Simulation summary

Formula  Space group  Case  Functional  Remark  Result
tetragonal LiIn2SbTe2  I-4m2  -0.75% biaxial strain in the (110) plane  PET-OMAD-S (machine-learned potential)  -  strain energy Es 0.456 meV atom⁻¹; average in-plane stress (σxx + σyy)/2 (tensile > 0) -0.296 GPa
zinc-blende BP  F-43m  -1% uniaxial strain along [110]  GFN1-xTB (tight binding)  -  strain energy Es 1.242 meV atom⁻¹; uniaxial stress σ (positive in tension) -3.372 GPa
tetragonal Zn3WN4  I-42m  -3% biaxial strain in the (100) plane  DFT (LDA)  -  strain energy Es 13.42 meV atom⁻¹; average in-plane stress (σxx + σyy)/2 (tensile > 0) -6.186 GPa
MgAu2F8  C2/m  -4.5% biaxial strain in the (001) plane  r2SCAN+D3(BJ)  doubtful  strain energy Es 29.34 meV atom⁻¹
monoclinic SiP  C2/m  +1.5% uniaxial strain along [010]  PET-MAD-S 1.6+D3(BJ) (machine-learned potential)  -  strain energy Es 2.216 meV atom⁻¹; uniaxial stress σ (positive in tension) 2.268 GPa
tetragonal Au2HgGeTe4  I-42m  -0.5% uniaxial strain along [100]  DFT-HSE06  -  strain energy Es 0.081 meV atom⁻¹; uniaxial stress σ (positive in tension) -0.160 GPa
monoclinic HfZrTi2Ni4Ge4  Pm  +3.38% shear strain between [010] and [001]  r2SCAN+rVV10  -  strain energy Es 5.203 meV atom⁻¹; shear stress σs 3.161 GPa
cubic InN  F-43m  -1.2% biaxial strain in the (001) plane  GFN1-xTB (tight binding)  -  strain energy Es 1.663 meV atom⁻¹; average in-plane stress (σxx + σyy)/2 (tensile > 0) -1.282 GPa